| Formula | System | Method | Remark | Result |
|---|---|---|---|---|
| Si$_{0.5}$Ge$_{0.5}$(100) with Si–OH and Ge–H on every dimer, alternating between the two sides of the row | etch step (*Ge)(*GeH)(*Si)Si(OH) + HCl(g) → (*Ge)(*Si)SiCl(OH) + *GeH2 (HCl breaking the Si-Ge dimer bond), reacting Si initially bonded to O (1.66 Å), Si (2.36 Å), Ge (2.40 Å) and Ge (2.46 Å), breaking the 2.46 Å bond, cell area 1.22 nm² | r2SCAN+rVV10 | one random arrangement of the alloy | d(Si–Cl) of the new bond in the product 2.08 Å; d(Ge–H) of the new bond in the product 1.53 Å |
| bare α-quartz SiO$_{2}$(0001) reconstructed into surface Si–O–Si bridges | etch step (*O)4Si + HCl(g) → (*O)3SiCl + *OH (HCl breaking the Si-O back bond), A$_{cell}$ = 1.44 nm² | r2SCAN+rVV10 | - | d(Si–Cl) of the new bond in the product 2.01 Å; d(O–H) of the new bond in the product 0.97 Å |
| dimerized Si(100)-(2×1) with one terminal Si-Cl bond per dimer atom | etch step (*Si)2(*SiCl)SiCl + Cl(g) → Si-Cl-Si, with the radical bridging the two atoms whose bond has parted (Cl• breaking the Si-Si dimer bond; doped with As; As in place of a subsurface Si, two bonds from the site), A$_{cell}$ = 1.18 nm² | r2SCAN+rVV10 | for very heavy doping, and the dopant's effect is uncertain by about 0.1 eV | d(Si–Cl) of the new bond in the product 2.24 Å |